Relaxed structures from a DFT study of (CH3)2NNH2 adsorbed on Ru(0001) precovered with 1.3 hfac per nm²

They can include metastable forms and reference structures, such as a clean host or a free molecule. Learned potentials proposed many of the starting structures, and made any amorphous part.

A slab (C12F12H10N2O4Ru100), relaxed in rev-vdW-DF2 with the first 50 atoms held:
140
Lattice="13.5531 0 0 -6.7765 11.7373 0 0 0 25" pbc="T T F"
Ru 0 1.565 6
Ru 2.711 1.565 6
Ru 5.421 1.565 6
Ru 8.132 1.565 6
Ru 10.842 1.565 6
Ru -1.355 3.912 6
Ru 1.355 3.912 6
Ru 4.066 3.912 6
Ru 6.777 3.912 6
Ru 9.487 3.912 6
Ru -2.711 6.26 6
Ru 0 6.26 6
Ru 2.711 6.26 6
Ru 5.421 6.26 6
Ru 8.132 6.26 6
Ru -4.066 8.607 6
Ru -1.355 8.607 6
Ru 1.355 8.607 6
Ru 4.066 8.607 6
Ru 6.776 8.607 6
Ru -5.421 10.955 6
Ru -2.711 10.955 6
Ru 0 10.955 6
Ru 2.711 10.955 6
Ru 5.421 10.955 6
Ru 1.355 0.782 8.138
Ru 4.066 0.782 8.138
Ru 6.777 0.782 8.138
Ru 9.487 0.782 8.138
Ru 12.198 0.782 8.138
Ru 0 3.13 8.138
Ru 2.711 3.13 8.138
Ru 5.421 3.13 8.138
Ru 8.132 3.13 8.138
Ru 10.843 3.13 8.138
Ru -1.355 5.477 8.138
Ru 1.355 5.477 8.138
Ru 4.066 5.477 8.138
Ru 6.777 5.477 8.138
Ru 9.487 5.477 8.138
Ru -2.711 7.825 8.138
Ru 0 7.825 8.138
Ru 2.711 7.825 8.138
Ru 5.421 7.825 8.138
Ru 8.132 7.825 8.138
Ru -4.066 10.172 8.138
Ru -1.355 10.172 8.138
Ru 1.355 10.172 8.138
Ru 4.066 10.172 8.138
Ru 6.777 10.172 8.138
Ru 5.409 1.563 10.244
Ru -2.697 6.245 10.24
Ru 10.839 1.545 10.283
Ru 0 1.559 10.276
Ru 2.703 1.567 10.265
Ru 8.126 1.573 10.262
Ru -1.343 3.906 10.263
Ru 1.37 3.918 10.275
Ru 4.071 3.923 10.263
Ru 6.78 3.913 10.274
Ru 9.481 3.911 10.289
Ru 0.004 6.271 10.276
Ru 2.711 6.278 10.287
Ru 5.43 6.263 10.28
Ru 8.124 6.268 10.291
Ru -4.083 8.614 10.254
Ru -1.339 8.616 10.256
Ru 1.345 8.596 10.305
Ru 4.071 8.613 10.287
Ru 6.77 8.617 10.28
Ru -2.713 10.947 10.265
Ru -5.425 10.953 10.279
Ru 0.016 10.952 10.275
Ru 2.722 10.953 10.287
Ru 5.43 10.961 10.297
Ru 1.379 0.78 12.324
Ru 4.021 0.813 12.307
Ru 9.442 0.801 12.339
Ru 0.069 3.127 12.294
Ru 2.721 3.123 12.324
Ru 10.901 3.119 12.338
Ru -1.334 5.478 12.34
Ru 1.408 5.473 12.329
Ru 4.053 5.5 12.325
Ru 9.513 5.52 12.312
Ru -2.747 7.818 12.29
Ru 5.427 7.824 12.341
Ru 8.108 7.832 12.335
Ru 2.748 7.853 12.348
Ru -1.406 10.205 12.338
Ru 1.373 10.158 12.338
Ru 4.077 10.167 12.338
Ru 6.79 10.172 12.344
Ru 6.737 0.751 12.368
Ru 12.22 0.808 12.428
Ru 5.369 3.127 12.399
Ru 8.174 3.151 12.422
Ru 6.814 5.481 12.376
Ru -4.011 10.166 12.39
Ru 0.004 7.807 12.515
O 8.632 1.782 14.126
O 7.275 4.272 14.1
O -2.608 9.84 14.08
C 7.375 1.21 14.343
C -2.433 8.443 14.286
C 6.197 2.072 14.433
N 11.136 2.741 14.445
C 6.13 3.523 14.35
O -1.126 5.67 14.352
C -0.422 6.81 14.523
C -0.984 8.129 14.493
N 12.03 1.566 14.608
H 0.159 2.882 14.628
H 10.191 2.489 14.798
H 5.348 1.612 14.944
H -2.042 3.548 14.97
F 1.524 5.512 15.026
H -0.418 8.899 15.031
H 10.468 0.213 15.068
F 4.884 5.446 15.096
F 1.492 10.832 15.09
H 0.456 1.232 15.249
C -0.27 2.053 15.227
F -4.657 8.394 15.187
C 7.447 0.143 15.426
C 5.25 4.175 15.415
C 0.765 6.578 15.45
C -3.37 7.996 15.405
C 11.405 0.568 15.51
F 4.109 3.474 15.636
F -3.394 6.654 15.572
F 1.592 7.637 15.573
H 5.321 11.458 15.594
F -0.533 11.354 15.728
H -0.468 2.423 16.25
H 11.221 1.009 16.506
F 7.968 0.659 16.575
F 5.911 4.25 16.597
F -3 8.539 16.599
F 0.333 6.252 16.695

A slab (C12F12H10N2O4Ru100), relaxed in rev-vdW-DF2 with the first 50 atoms held:
140
Lattice="13.5531 0 0 -6.7765 11.7373 0 0 0 25" pbc="T T F"
Ru 0 1.565 6
Ru 2.711 1.565 6
Ru 5.421 1.565 6
Ru 8.132 1.565 6
Ru 10.842 1.565 6
Ru -1.355 3.912 6
Ru 1.355 3.912 6
Ru 4.066 3.912 6
Ru 6.777 3.912 6
Ru 9.487 3.912 6
Ru -2.711 6.26 6
Ru 0 6.26 6
Ru 2.711 6.26 6
Ru 5.421 6.26 6
Ru 8.132 6.26 6
Ru -4.066 8.607 6
Ru -1.355 8.607 6
Ru 1.355 8.607 6
Ru 4.066 8.607 6
Ru 6.776 8.607 6
Ru -5.421 10.955 6
Ru -2.711 10.955 6
Ru 0 10.955 6
Ru 2.711 10.955 6
Ru 5.421 10.955 6
Ru 1.355 0.782 8.138
Ru 4.066 0.782 8.138
Ru 6.777 0.782 8.138
Ru 9.487 0.782 8.138
Ru 12.198 0.782 8.138
Ru 0 3.13 8.138
Ru 2.711 3.13 8.138
Ru 5.421 3.13 8.138
Ru 8.132 3.13 8.138
Ru 10.843 3.13 8.138
Ru -1.355 5.477 8.138
Ru 1.355 5.477 8.138
Ru 4.066 5.477 8.138
Ru 6.777 5.477 8.138
Ru 9.487 5.477 8.138
Ru -2.711 7.825 8.138
Ru 0 7.825 8.138
Ru 2.711 7.825 8.138
Ru 5.421 7.825 8.138
Ru 8.132 7.825 8.138
Ru -4.066 10.172 8.138
Ru -1.355 10.172 8.138
Ru 1.355 10.172 8.138
Ru 4.066 10.172 8.138
Ru 6.777 10.172 8.138
Ru 5.408 1.566 10.245
Ru -0.002 1.548 10.27
Ru 10.84 1.538 10.279
Ru 2.705 1.566 10.264
Ru 8.127 1.571 10.259
Ru -1.344 3.915 10.265
Ru 1.378 3.921 10.284
Ru 4.069 3.916 10.268
Ru 6.774 3.912 10.274
Ru 9.479 3.919 10.292
Ru -2.702 6.266 10.264
Ru 0.004 6.264 10.275
Ru 2.71 6.262 10.286
Ru 5.425 6.26 10.279
Ru 8.123 6.262 10.287
Ru -4.068 8.604 10.272
Ru -1.348 8.618 10.259
Ru 1.359 8.596 10.285
Ru 4.077 8.613 10.288
Ru 6.77 8.613 10.286
Ru -5.424 10.948 10.271
Ru 0.006 10.95 10.257
Ru -2.715 10.951 10.262
Ru 2.716 10.952 10.28
Ru 5.429 10.956 10.292
Ru 1.38 0.761 12.324
Ru 4.024 0.763 12.317
Ru 9.433 0.789 12.338
Ru 0.064 3.091 12.285
Ru 2.722 3.11 12.33
Ru 10.895 3.081 12.319
Ru 4.032 5.489 12.33
Ru 9.566 5.504 12.336
Ru 5.431 7.811 12.338
Ru 2.756 7.856 12.339
Ru 8.109 7.851 12.335
Ru 1.361 10.148 12.331
Ru -4.062 10.177 12.334
Ru -1.367 10.207 12.32
Ru 4.065 10.163 12.336
Ru 6.79 10.165 12.345
Ru 6.728 0.737 12.356
Ru 12.217 0.791 12.426
Ru 5.368 3.128 12.414
Ru 8.166 3.147 12.416
Ru -1.346 5.42 12.405
Ru 1.362 5.45 12.369
Ru 6.818 5.468 12.361
Ru -2.721 7.878 12.387
Ru 0.028 7.873 12.432
O 8.587 1.805 14.112
O 7.289 4.301 14.098
O -2.75 5.641 14.102
O 0.045 5.582 14.068
C 7.322 1.244 14.325
C -2.64 7.015 14.334
C 6.159 2.13 14.427
N 11.086 2.694 14.43
C 6.133 3.579 14.359
C -0.022 6.943 14.364
C -1.311 7.617 14.446
N 12.011 1.552 14.608
H 0.101 2.916 14.623
H 10.137 2.412 14.754
H 5.308 1.685 14.947
H 11.403 3.513 14.974
H -1.289 8.566 14.986
H 10.484 0.163 15.074
F 4.915 5.526 15.088
F 8.638 7.169 15.096
C -0.304 2.077 15.223
F 2.248 7.016 15.169
F 1.565 11.001 15.19
H 0.445 1.277 15.252
C 7.385 0.201 15.427
C 5.267 4.254 15.42
C -3.623 7.464 15.41
C 11.411 0.543 15.515
C 0.952 7.267 15.493
F -3.557 8.796 15.647
F -0.567 11.292 15.608
H 5.347 11.451 15.605
F 4.12 3.57 15.657
F 0.874 8.553 15.89
H -0.514 2.448 16.244
H 11.213 0.986 16.508
F 7.712 0.776 16.621
F 5.939 4.335 16.596
F 0.673 6.492 16.578
F -3.364 6.833 16.587

A slab (C12F12H10N2O4Ru100), relaxed in rev-vdW-DF2 with the first 50 atoms held:
140
Lattice="13.5531 0 0 -6.7765 11.7373 0 0 0 25" pbc="T T F"
Ru 0 1.565 6
Ru 2.711 1.565 6
Ru 5.421 1.565 6
Ru 8.132 1.565 6
Ru 10.842 1.565 6
Ru -1.355 3.912 6
Ru 1.355 3.912 6
Ru 4.066 3.912 6
Ru 6.777 3.912 6
Ru 9.487 3.912 6
Ru -2.711 6.26 6
Ru 0 6.26 6
Ru 2.711 6.26 6
Ru 5.421 6.26 6
Ru 8.132 6.26 6
Ru -4.066 8.607 6
Ru -1.355 8.607 6
Ru 1.355 8.607 6
Ru 4.066 8.607 6
Ru 6.776 8.607 6
Ru -5.421 10.955 6
Ru -2.711 10.955 6
Ru 0 10.955 6
Ru 2.711 10.955 6
Ru 5.421 10.955 6
Ru 1.355 0.782 8.138
Ru 4.066 0.782 8.138
Ru 6.777 0.782 8.138
Ru 9.487 0.782 8.138
Ru 12.198 0.782 8.138
Ru 0 3.13 8.138
Ru 2.711 3.13 8.138
Ru 5.421 3.13 8.138
Ru 8.132 3.13 8.138
Ru 10.843 3.13 8.138
Ru -1.355 5.477 8.138
Ru 1.355 5.477 8.138
Ru 4.066 5.477 8.138
Ru 6.777 5.477 8.138
Ru 9.487 5.477 8.138
Ru -2.711 7.825 8.138
Ru 0 7.825 8.138
Ru 2.711 7.825 8.138
Ru 5.421 7.825 8.138
Ru 8.132 7.825 8.138
Ru -4.066 10.172 8.138
Ru -1.355 10.172 8.138
Ru 1.355 10.172 8.138
Ru 4.066 10.172 8.138
Ru 6.777 10.172 8.138
Ru 5.406 1.562 10.243
Ru -2.714 6.243 10.241
Ru -0.006 1.565 10.263
Ru 2.705 1.565 10.263
Ru 8.123 1.571 10.261
Ru 10.844 1.554 10.285
Ru -1.341 3.917 10.271
Ru 1.367 3.923 10.272
Ru 4.067 3.927 10.266
Ru 6.781 3.909 10.278
Ru 9.493 3.899 10.306
Ru 0.003 6.264 10.276
Ru 2.711 6.271 10.276
Ru 5.431 6.264 10.284
Ru 8.128 6.252 10.271
Ru -4.065 8.611 10.259
Ru -1.356 8.601 10.28
Ru 1.36 8.601 10.289
Ru 4.071 8.614 10.287
Ru 6.785 8.603 10.283
Ru -2.705 10.949 10.268
Ru 0.001 10.948 10.279
Ru 2.72 10.945 10.285
Ru -5.433 10.952 10.264
Ru 5.422 10.957 10.295
Ru 1.378 0.832 12.305
Ru 4.019 0.828 12.307
Ru 9.44 0.797 12.329
Ru 2.711 3.136 12.326
Ru 0.058 3.172 12.309
Ru -1.338 5.488 12.325
Ru 1.365 5.489 12.338
Ru 4.039 5.502 12.329
Ru 9.539 5.484 12.31
Ru 0.032 7.801 12.338
Ru 2.726 7.836 12.345
Ru 5.414 7.81 12.339
Ru 1.356 10.146 12.332
Ru 4.064 10.164 12.331
Ru 6.728 0.749 12.369
Ru 12.209 0.808 12.401
Ru 5.37 3.128 12.392
Ru 8.166 3.149 12.43
Ru 10.929 3.125 12.382
Ru 6.802 5.45 12.365
Ru -2.684 7.798 12.368
Ru 8.143 7.805 12.403
Ru -1.405 10.167 12.359
Ru 6.829 10.17 12.356
Ru -4.067 10.262 12.431
O 8.626 1.766 14.12
O 7.263 4.263 14.111
O -2.66 9.92 14.114
O -5.52 9.983 14.137
C 7.369 1.195 14.341
C 6.192 2.056 14.431
C 6.12 3.507 14.351
C -2.794 8.556 14.352
C 8.137 8.629 14.397
N 11.151 2.566 14.488
C -4.129 7.968 14.462
N 12.022 1.367 14.591
H 0.188 2.619 14.712
H 10.189 2.303 14.79
H 5.344 1.591 14.937
H 10.434 0.01 14.953
H 9.403 6.997 14.962
F 5.824 8.384 15.039
H 11.513 3.303 15.109
F 4.822 5.404 15.083
F -0.516 8.349 15.1
F 1.466 10.802 15.067
H 0.425 0.923 15.229
C -0.271 1.773 15.254
C 7.439 0.121 15.417
C 11.37 0.326 15.426
C 5.225 4.146 15.411
C -1.812 8.071 15.412
C 7.121 8.185 15.44
H 5.276 11.204 15.475
F 4.103 3.418 15.642
F -1.896 6.728 15.614
F -0.542 11.354 15.735
F 7.243 6.886 15.771
H -0.471 2.065 16.302
H 11.176 0.714 16.442
F 7.988 0.628 16.561
F 5.885 4.25 16.593
F -2.052 8.666 16.608
F 7.265 8.915 16.58
